| crystal | symmetry | system | theory | V/N [Å³ per atom] |
|---|---|---|---|---|
| Sc$_{12}$MnCoTe$_{4}$ | P$\bar{6}$2m | external pressure of 8 GPa | DFT-PBEsol | 19.2 |